Calculated properties

| Crystal | Symmetry | System | Functional | Remark | Work function minus that of the bare surface [eV] |
|---|---|---|---|---|---|
| copper | Fm-3m, #225 | Bi solute atom at the (100) surface, substitutional Bi on a top-layer Cu site at the step foot of unreconstructed vicinal (9 -1 1), 11.4 Å wide terraces, one Bi every 7.6 Å along the [011] step direction | DFT (PBEsol) | the guest largely left this site as it relaxed; converged only to about 0.04 eV | -0.10 |
| Al | Fm-3m | adsorbed atomic H on the (111) surface, unreconstructed, with the B step (close-packed, with a triangular microfacet), on the vicinal (332) surface with terraces 13.1 Å wide, one H per 8.5 Å of step, with H at the step, bonded to 2 Al of the step's edge | DFT (PBEsol) | converged only to about 0.04 eV | -0.01 |
| Ru | P63/mmc | adsorbed atomic S on the (0001) surface, unreconstructed, with the B step (close-packed, with a triangular microfacet), on the vicinal (01-19) surface with terraces 10.5 Å wide on average, between A and B steps in turn, one S per 8.1 Å of step, with S in the terrace's middle, in an hcp hollow, bonded to 3 Ru of the terrace | DFT (PBEsol) | converged only to about 0.04 eV | 0.01 |